Calculated properties

At the DFT (PBEsol) level, zinc hafnium tin oxide (Zn4HfSn3O12) (space group P-1) (remark: doubtful: the cell and its end members may not have kept one structure) shows a ΔE_mix vs. Pnma ZnHfO3 and Pnma ZnSnO3 of -0.077 meV/atom.